DFT results

According to r2SCAN molecular dynamics, the recoil ejection of SiF from the surface of Si(111):H (1 H per top Si) after H → F exchange at 0.9 sites/nm² (SiF with 3 Si-Si bonds to the surface given a translational kick straight out along the normal, its Si starting 1.63 Å under the highest atom, in a 1.15 nm² cell at 0 K) (remark: this method missed its lab check on differences between elements' cohesive energies; the threshold for a recoil of one of its atoms alone could be quite different) has a recoil energy threshold of 7.70 eV and an Eth(recoil)/E_removal(frozen atoms) of 1.22. At the r2SCAN molecular dynamics level, the recoil ejection of O from the surface of rearranged form of amorphous SiO2 with OH (O recoil perpendicular to and away from the surface, site 1.59 Å below the outermost atom, 2 O–Si surface bonds, cell area 1.45 nm², 0 K) (remark: not checked against measurements; a learned potential made the glass) shows a recoil energy threshold of 12.2 eV and an Eth(recoil)/E_removal(frozen atoms) of 1.31. At the r2SCAN molecular dynamics level, the recoil ejection of F from the surface of dimerized Si0.5Ge0.5(100) (2×1) precovered with one H per dimer atom and loaded with an additional 4.9 HF per nm² (fluorine at the very top of the slab, attached through 1 F–Si bond, recoiling perpendicularly outward, 0 K, 1.22 nm² cell) (remark: not checked against measurements) shows a recoil energy threshold of 7.72 eV and an Eth(recoil)/E_removal(frozen atoms) of 1.15. According to r2SCAN molecular dynamics, the recoil ejection of NH from the surface of β-Si3N4(0001) with 6.0 OH and 6.0 NH per nm² (kick along the outward normal to the group NH as a whole, which has 2 N-Si bonds to the surface and whose N lies 1.35 Å below the highest atom, 1.50 nm² cell at 0 K) (remark: not checked against measurements; may be off, as the trajectory didn't conserve energy well; the threshold for a recoil of one of its atoms alone could be quite different) has a recoil energy threshold of 11.1 eV and an Eth(recoil)/E_removal(frozen atoms) of 1.47.